r2SCAN+rVV10 gives a single Ir adatom at a B-type step on Ir(111) a distance to the nearest Ir atom at the step's foot of 2.52 Å, a QTAIM charge at the foot of the step of -0.08 e and a magnitude of the Hirshfeld spin moment at the step's foot of 0.16 μ_B.